Calculated properties

formula  space group  functional  hole eff. mass (directional harmonic avg.) [m0]
BaSrTi2Sn4O12  I4mm  PBEsol  0.864